Hf2GaAs3 (P-4m2) / DFT-r2SCAN / interband contribution to ε_2 at 0.5 eV 38 / interband contribution to ε_2 at 0.75 eV 41 / interband contribution to ε_2 at 1 eV 21 / interband contribution to ε_2 at 1.25 eV 14 / interband contribution to ε_2 at 1.5 eV 11 / interband contribution to ε_2 at 2 eV 12
Y3FeNi8 (R-3m) / DFT-r2SCAN / d_NN(Ni–Ni) 2.45 Å / closest Fe–Ni contact distance 2.47 Å / closest Y–Ni contact distance 2.83 Å
SrScGa4 (P6/mmm) / DFT-r2SCAN / absorption cross section per unit volume of a small sphere in water from 400 to 700 nm 14 μm²/μm³ / absorption cross section per unit volume of a small sphere in water from 700 to 1350 nm 7.3 μm²/μm³
CsSrIrH6 (P312) / DFT-HSE06 / calculated direct band gap 3.74 eV / calculated band-gap energy (incl. SOC) 3.36 eV / calculated spin-orbit-corrected direct band-gap energy 3.38 eV
SrIr6SiSb3 (P-6m2) / DFT-r2SCAN / ħω_p 3.04 eV / rms electron group velocity at E_F 4.49 ×10⁵ m/s / electrical resistivity times electron MFP 24.4 ×10⁻¹⁶ Ω m² / lowest plasma frequency ω_p 2.93 eV / maximum Drude plasma frequency 3.10 eV / product of resistivity and electron mean free path along the most favourable axis 23.4 ×10⁻¹⁶ Ω m²
KLiBe2Cl6 (R-3) / r2SCAN+rVV10 / highest Cl NQR frequency 9.39 MHz
YNi2In2 (P4/nmm) / DFT-r2SCAN / interband contribution to ε_2 at 0.5 eV 70 / interband contribution to ε_2 at 0.75 eV 36 / interband contribution to ε_2 at 1 eV 22 / interband contribution to ε_2 at 1.25 eV 13 / interband contribution to ε_2 at 1.5 eV 18 / interband contribution to ε_2 at 2 eV 10
TlGeSbO6 (P-31c) / DFT-r2SCAN / number of electrons in occupied 4p states per Ge atom 0.9 / barycentre of the filled part of the Ge 4p band referenced to the valence band edge E_v -4.06 eV / number of electrons in occupied 5s states per Sb atom 0.7 / barycentre of the filled part of the Sb 5s band referenced to the valence band edge E_v -7.61 eV / number of electrons in occupied 5p states per Sb atom 1.1 / barycentre of the filled part of the Sb 5p band referenced to the valence band edge E_v -4.15 eV